LiLa₂ZnIn₂ (space group P-6m2, #187); PBE; average volume per atom: 26.4 Å³ per atom
lithium aluminum disulfide (space group P3m1, #156), biaxially strained by +3% in the (0001) plane, cell otherwise fixed; WC; ΔE vs. the undeformed cell: 12.11 meV per atom; ⟨σ_∥⟩ (tension positive): 3.350 GPa
MgZnBiI (space group P3m1); LDA; lowest q = 0 optical phonon frequency ν_opt (minus sign if imaginary): 20.06 cm-1
NaLiFe₄O₆ (space group P-3m1, #164); LDA; calculated band gap: 0.00 eV
YSc4GaN6 (space group Cmmm); r2SCAN; formation energy from the elements: -1.72 eV/atom
Pb2ZrSnO6 (space group R3m); PBEsol; hole eff. mass (directional harmonic avg.): 0.873 m0
MnCoNi₆ (space group P4/mmm, #123), ε_[001] = -2%, uniaxial; PBEsol; mean transverse strain ε_trans: 0.781 %
Mg₃SSeTe (space group P3m1, #156), ε_[11-20] = +0.5%, uniaxial; CHGNet 0.3.0 (machine-learned potential); average volume per atom: 27.8 Å³ per atom